rhombohedral lanthanum aluminate in R-3c, H<sub>i</sub>–Mg<sub>Al</sub>, in its lowest form at each charge / HSEsol (remark: rough, as the host's stress is far from linear; not checked against measurements) / pressure coefficient of the transition level's height above the valence band (+1/0) -6 meV/GPa / pressure coefficient of the transition level's depth below the conduction band (+1/0) -5 meV/GPa